Calculated properties

[r2SCAN] sodium scandium tin oxide (NaSc2SnO2) (P-3m1): formation energy = -2.14 eV/atom
[HSE06] Ca3Zn3Te2O12 (Ia-3d): formation energy = -1.96 eV/atom
[r2SCAN] Ni5Pt3 (P3m1): formation energy = -0.06 eV/atom
[r2SCAN] lutetium iridium boride (LuIr4B4) (P42/nmc): formation energy = -0.53 eV/atom